Computed values

We ran HSE06 on free-standing monolayer 2H-WS₂ with V replacing W beside a missing S atom (remark: a hybrid suits the metal reservoir poorly; a lower bound, as the guest's own compounds aren't counted; not checked against measurements) and found that its formation energy of the neutral defect under W-rich conditions, with μ_V referenced to bcc V is 1.52 eV and its formation energy of the neutral defect under S-rich conditions, with μ_V referenced to bcc V is 0.15 eV.
We ran r2SCAN+rVV10 on Cr on Mo's site beside O on S's site in free-standing monolayer 2H-MoS2 (remark: a lower bound, as the guest's own compounds aren't counted; not checked against measurements) and found that its formation energy of the neutral defect in the Mo-rich limit, with Cr and O chemical potentials taken from bcc Cr and gaseous O₂ is -1.55 eV and its formation energy of the neutral defect in the S-rich limit, with Cr and O chemical potentials taken from bcc Cr and gaseous O₂ is -2.94 eV.
When interstitial Ni inside the layer in free-standing monolayer 2H-MoSe2 is calculated with HSE06 (remark: the same atoms are lower as another defect; a hybrid suits the metal reservoir poorly; not checked against measurements), the defect formation energy in the neutral charge state, with the Ni chemical potential set by fcc Ni is 2.41 eV.
When silicon atom replacing selenium in a free-standing 2H-WSe₂ monolayer is calculated with rev-vdW-DF2 (remark: a lower bound, as the guest's own compounds aren't counted; not checked against measurements), the defect formation energy in the neutral charge state, W-rich limit, bulk diamond-cubic Si as the Si reservoir is 2.17 eV and the defect formation energy in the neutral charge state, Se-rich limit, bulk diamond-cubic Si as the Si reservoir is 2.91 eV.
We ran rev-vdW-DF2 on a vacancy of Te beside a vacancy of Te across the layer in free-standing monolayer 2H-MoTe2 (remark: not checked against measurements) and found that its ΔH_f (neutral, Δμ_Te = 0, bulk Te reference) is 3.96 eV, its E_f (q = 0, Mo-rich) is 3.42 eV and its E_f (q = 0, Te-rich) is 3.96 eV.